When BuNH2 adsorbed on TiN(111), with a full layer of O in the places of the next N (molecular adsorption, coverage 1.08 nm⁻²) is calculated with vdW-DF2 (remark: an idealized termination; a bond of the surface opens), the shortest bond from adsorbate N to surface Ti is 2.19 Å.